Simulation summary

Within DFT (r2SCAN), PtYLaGe (Amm2) is found to have a phonon-limited resistivity at 300 K of 42.8 μΩ cm. VRh (Cmmm) was studied in DFT (r2SCAN), where its phonon-limited resistivity at 300 K equals 17.8 μΩ cm. RuTa5 (P4/mmm) was studied in DFT-PBEsol, where its phonon-limited resistivity at 300 K equals 12.7 μΩ cm. RhRuBaP2 (I-4m2) was studied in DFT-PBEsol, where its phonon-limited resistivity at 300 K equals 32.9 μΩ cm. Cu2YMg (P63/mmc) was studied in DFT-PBEsol, where its phonon-limited resistivity at 300 K equals 24.5 μΩ cm. GaMo2C (P-6m2) was studied in DFT-PBEsol, where its phonon-limited resistivity at 300 K equals 25.2 μΩ cm. HfNbSn (I4mm) was studied in DFT (r2SCAN), where its phonon-limited resistivity at 300 K equals 65.7 μΩ cm. HfZn3Ga3 (R-3m) (on the lattice of VZn3Ga3) was studied in DFT-PBEsol, where its phonon-limited resistivity at 300 K equals 15.0 μΩ cm. Within DFT-PBEsol, Ni2TaSi2 (I4/mmm) (keeping the HfNi2Si2 lattice) is found to have a phonon-limited resistivity at 300 K of 27.5 μΩ cm. TiHfCN (R3m) was studied in DFT (r2SCAN), where its phonon-limited resistivity at 300 K equals 14.6 μΩ cm. Within DFT (r2SCAN), Ga2ZnAuLa (I-4m2) is found to have a phonon-limited resistivity at 300 K of 17.1 μΩ cm. Within DFT (r2SCAN), GaSc3O (Pm-3m) is found to have a phonon-limited resistivity at 300 K of 32.1 μΩ cm.